Formula & Space group & Functional & Electron effective mass along the b axis [m0] & Electron effective mass m* along a direction tilted 3° from the reciprocal axis a* [m0] & Electron effective mass at 3° from the c axis [m0] \\
\hline
SOCl2 & P21/c & r2SCAN+rVV10 & 2.8 & 3.9 & 16 \\